DFT results

Formula	Space group	System	measured	Theory	Result
TlYTe2	R-3m	-	-	HSE06	calculated Eg 1.0 eV
InGa3Sb4	P-43m	-	-	HSE06	hole Fermi surface complexity factor (HSE06) 1.7; mh* in the lightest direction (HSE06) 0.31 m_0; HSE06-calculated hole mass mh along the highest-mass direction 0.31 m_0; HSE06 minimum direct VB1–VB2 splitting near the VBM 0.00 eV; assured valence-band Fermi surface complexity factor Nv*K* from HSE06 1.7; assured hole density-of-states effective mass (HSE06) 0.44 m_0
LaNi6Ge4	P-6m2	-	-	r2SCAN	formation enthalpy -0.4 eV atom⁻¹
TiWB	Cmcm	(170) surface	-	r2SCAN	E_surf 3.3 J m⁻²
In2Ru2O7	Fd-3m	-	-	r2SCAN	B0 211 GPa
Bi7GaGe8Te20	P3m1	-	-	HSE06	calculated Eg 1.1 eV
2H-TaS2	P6_3/mmc	-	density 6.86 g/cm³ (hexagonal)	r2SCAN+rVV10	mass density 6.96 g cm⁻³; signed distance to the hull of all other phases (positive above) -12 meV/atom
BeGeAsP(110) surface	Cc	-	-	r2SCAN+rVV10	E_surf 1.2 J m⁻²
Ba3W2O9	R-3c	-	-	r2SCAN	elongation of the equilibrium morphology 1; flatness of the Wulff polyhedron 1.451; proportion of the equilibrium particle surface occupied by the dominant facet type 73 %; Wulff-shape surface energy Σγ_hkl A_hkl/ΣA_hkl 0.49 J m⁻²; formation energy of a 5-nanometer particle -2.855 eV atom⁻¹; sphericity of the Wulff shape 0.87
Hf2Mn3Ir(10-10) surface	P6_3/mmc	-	-	r2SCAN	work function 3.9 eV
La6P2Se3S	C2/m	-	-	r2SCAN	formation enthalpy -2.2 eV atom⁻¹
BiTa3O9(001) surface	Pnma	-	-	r2SCAN	E_surf 1.5 J m⁻²